{"formula": "transition state of the gas-phase protolysis NiCl2 + HN(CH3)2 → Ni(N(CH3)2)Cl + HCl", "case": "triplet pathway", "xc": "ωB97X-D3(BJ)", "H···Cl separation in the nascent bond [Å]": 1.36, "Mayer bond order of the incipient H···Cl bond": 0.79}
{"formula": "saddle point for the gas-phase MoCl₅ + HBr → MoBrCl₄ + HCl protonolysis reaction", "case": "on the doublet potential energy surface", "xc": "ωB97X-D3(BJ)", "H···Cl separation in the nascent bond [Å]": 1.63, "Mayer bond order of the incipient H···Cl bond": 0.37}
{"formula": "IrCl₃·CH₃CH(CH₃)OH adduct preceding gas-phase protolysis to Ir(CH₃CH(CH₃)O)Cl₂ and HCl", "case": "triplet electronic state", "xc": "ωB97X-D3(BJ)", "H–Cl distance (bond formed in the reaction) [Å]": 2.49, "Mayer bond index of the H-Cl bond that the reaction creates": 0.06}